Calculated properties

Crystal	Space group	Functional	Width of the clear window above the lowest plasmon [eV]	Width of the hyperbolic range of photon energy [eV]	Chroma C*	Lightness L*	Redness a*	Yellowness b*
LaNb3O8 (lanthanum niobium oxide)	#38	r²SCAN	2.00	1.73	19	50	17	8